First-principles data

When Ge (phase not stated) is measured, the bulk modulus is 76.5 GPa (single crystal, 77.2 K, from single-crystal elastic constants). When hexagonal-diamond Ge (P63/mmc) (started as lonsdaleite) is calculated with DFT-PBEsol, the B$_0$ is 66 GPa.
We ran DFT-PBE on InAl$_2$As$_3$ (Imm2, orthorhombic) and found that its computed min. direct gap is 0.883 eV.
When B1 calcium selenide (+1.5% uniaxial strain along [001]) is calculated with optB88-vdW, the atomic volume is 26.3 A^3/atom.
When Zn$_3$STe$_2$ (I$\bar{4}$m2, tetragonal) is calculated with PBEsol+D3, the effective mass of electrons is 0.12 m₀.